Computed values

As on Si's site next to S on O's site in α-quartz SiO2 (space group P3221) (charge +1) was studied in r²SCAN (remark: such values missed their lab check), where its O 1s XPS binding energy shift from the pristine host (initial-state approximation, one atom 3.2 Å away from the defect center) equals 1.10 eV, its Si 2p XPS binding energy shift from the pristine host (initial-state approximation, one atom 3.4 Å away from the defect center) equals 1.12 eV, its O 1s XPS binding energy shift from the pristine host (initial-state approximation, one atom 3.5 Å away from the defect center) equals 1.10 eV, its initial-state O 1s BE shift vs. pristine bulk (one atom at 3.6 Å from the defect center, lower-valued of 2 distinct environments there) equals 0.66 eV, its initial-state O 1s core-level shift (CLS, binding-energy scale) from pristine bulk for one atom in the shell 3.6 Å from the defect center, higher in value of the shell's 2 site classes equals 1.03 eV and its Si 2p XPS binding energy shift from the pristine host (initial-state approximation, one atom 3.7 Å away from the defect center) equals 1.18 eV.
Al_Hf–V_O complex at the 180° (100) domain wall in orthorhombic Pca2_1 HfO₂ (with the tetragonal pattern reversed and the polar layers in register, charge +1, defect at (0, 0, 0) and (-0.25, -0.25, 0.25) of the non-polar parent's cell, 3-fold O site, one defect per 51 Å² of wall) was studied in r²SCAN+rVV10, where its distance from Al to its nearest bonded neighbour at the lowest-energy domain-wall site equals 1.87 Å, its Bader atomic charge of Al in the minimum-energy configuration at the domain wall equals 2.59 e, its min. Al bond length (preferred domain) equals 1.83 Å and its QTAIM (Bader) net charge of Al in its favored domain equals 2.58 e.
Within transition-state theory on optB88-vdW//r²SCAN+rVV10, the reaction Ru(EtCp)(dmpd) → C14H19Ru* + H* (by C-H scission; Ru(EtCp)(dmpd) = (2,4-dimethylpentadienyl)(ethylcyclopentadienyl)ruthenium) at a full inhibitor layer of 3-hexyne (bound by hexyne → C6H9* + ½ H2; 3.2 per nm²) on clean (0001) surface of ruthenium (A = 1.57 nm², P = 10 Pa) (remark: not checked against measurements; a product has no bond to the surface, and might desorb; assumes that the H is carried off; with estimated vibrations) is found to have a base-10 logarithm of the per-site net rate in s⁻¹ at 150 °C, assuming no competing reactions of -18.2, a base-10 logarithm of the per-site net rate in s⁻¹ at 250 °C, assuming no competing reactions of -14.9 and a base-10 logarithm of the per-site net rate in s⁻¹ at 350 °C, assuming no competing reactions of -12.7.
Within HSE06 on r²SCAN geometries, a Zn atom (neighbours O at 1.87, 1.93, 2.01 and 2.03 Å; nearest metal Zn at 2.97 Å; 4.43 Å from the defect) at an O vacancy (charge +1; the missing O was bonded to 1 In, 1 Ga and 1 Zn; nearest metals Ga at 1.7 Å, In at 2.3 Å, Zn at 2.4 Å, In at 2.9 Å and Zn at 3.2 Å) in non-crystalline In–Ga–Zn oxide with [In]:[Ga]:[Zn] = 4:2:3 (remark: not checked against measurements; a learned potential made the glass; it may ionize in a larger cell; the isotropic part lacks core polarization; this form is never the stable one in HSE06) is found to have an a_iso(⁶⁷Zn) of 11.2 MHz, a ⁶⁷Zn hyperfine tensor eigenvalue closest to zero of 10.5 MHz, a ⁶⁷Zn hyperfine tensor eigenvalue of second-largest magnitude of 10.6 MHz and a zinc-67 principal hyperfine parameter A of largest magnitude of 12.4 MHz.
subsurface interstitial N under the Al-terminated Al3Ta(110) surface (1.4 N atoms/nm², most stable site up to 2.15 Å deep) was studied in rev-vdW-DF2, where its Δr_max (host atoms) equals 0.27 Å and its lattice distortion energy of the host equals 0.42 eV.
Within r²SCAN on r²SCAN+rVV10 geometries, an N atom (in C9H17N2Zr; bonded to 2 C and Zr; one of 2 alike) of the adsorbed product of the step O-H* + ZrCp(NMe2)3 → O-Zr(C5H5)(NMe2)2* + HNMe2 on hydroxylated α-Al2O3(0001), with 15.3 bridging OH per nm² (coverage 0.73 per nm²) (remark: the product may have lower forms) is found to have an atoms-in-molecules (AIM) charge on N in the ground state of -1.29 e, an atoms-in-molecules (AIM) charge on N with the core vacancy present and its charge counted of -1.21 e, a gain in QTAIM electron population of the adsorbate due to the core hole (exaggerates the charge transfer) of 0.15 and a max–min spread in initial-state N 1s chemical shifts among like atoms of 0.34 eV.
the reaction MoO((CH3)3CN)* → Mo((CH3)3CN)* + O* on Mo(111) was studied in RPBE//rev-vdW-DF2, where its ETS − EIS, with the adsorbed reactant as initial state equals 0.93 eV.
cleavage of the In(NCO)–NCO bond in gas-phase In(NCO)₂ was studied in ωB97M-V//ωB97X-D3(BJ) (remark: not checked against measurements), where its bond dissociation energy at 0 K equals 1.69 eV.